formula & space group & system & theory & remark & energy relative to the Pm order with 62% unlike pairs [meV/atom] \\
\hline
Ga$_2$In$_2$P$_2$SbAs & #6 & Pm-type order, 46% pairs of dissimilar atoms & LDA & doubtful: it includes the strain energy of another functional's geometry & 18.67 \\
Al$_2$GaInP$_4$ & #8 & - & GFN1-xTB (tight binding) & - & -0.992 \\
In$_2$GaAlP$_2$As$_2$ & #1 & - & PBE+D3(BJ) & doubtful: it includes the strain energy of another functional's geometry & 0.271 \\
In4NPAs2 & Pm & Pm order with 46% unlike pairs & PBE & - & 20.03 \\